Simulation summary

[r2SCAN meta-GGA] Ta2AlC in P6_3/mmc, #194, antimony-on-carbon substitution (Sb(C)): μ(Sb) = 0 μB, Ω_rel = 24.9 Å3, shortest antimony-tantalum distance = 2.51 angstrom, shortest antimony-carbon distance = 3.09 angstrom